Calculated properties

Task: estimate the r2SCAN+rVV10 result for the reaction O-SiH2(NHtBu)* + NH3 → O-SiH(NH2)(NHtBu)* + H2 (co-reactant's ligand exchange; following O-H* + SiH2(NHtBu)2 → O-SiH2(NHtBu)* + tBuNH2; the grafted Si is bonded to one O of the surface) on (101)-oriented alpha-cristobalite SiO<sub>2</sub> with a silanol number of 4.9 OH/nm2 (all single silanols) (simulation box cross-sectional area: 1.63 nm2).
Answer: zero-point vibrational energy (ZPVE) correction to the barrier from the adsorbed state -0.03 eV, vibrational zero-point contribution to the saddle-point energy relative to the reactants at infinite separation 0.07 eV, ΔZPE of adsorption prior to reaction 0.10 eV and zero-point contribution to the reaction energy, with reactants and products each at infinite separation -0.15 eV